Calculated properties

At the MACE-MPA-0 (machine-learned potential) level, tantalum incorporated on the iron sublattice (Ta_Fe) in α-iron disilicide (on 1 of 8 sublattice sites) shows an energy of substitution of 1.88 eV.
According to LDA, Pb4CdS5 [Immm] has a calculated minimum direct energy gap of 0.737 eV.
At the r²SCAN level, the (1 0 0) surface plane of WAlO4 [Cmmm] (thickness t = 15.9 Å) shows an average nearest-neighbor distance of 1.846 Å, a vertical distance between the film's topmost and bottommost nuclei of 15.70 Å and a minimum nearest-neighbour distance of 1.665 Å.
According to PBEsol, the (11-20) surface plane of BaGeOsO6 [P312] (thickness t = 7.7 Å) has an ionisation energy of 5.59 eV.